Calculated properties

Formula  Space group  Case  Functional  Remark  Isotropic ⁴⁵Sc hyperfine coupling constant A_iso [MHz]  b(⁴⁵Sc) (where A∥ = a + 2b) [MHz]
HfO2  Pca21  Al on Hf's site next to Sc on Hf's site, charge -1, spin 1/2, about C1 symmetry, nucleus: Sc with 7 O at 2.04 to 2.57 Å, part of the defect, 2.57 Å from the atom with the most spin  r2SCAN on HSE06 geometries  transition-metal guests' couplings missed their lab check; this charge is never the stable one; the electron may be partly the host's own  -5.73  1.17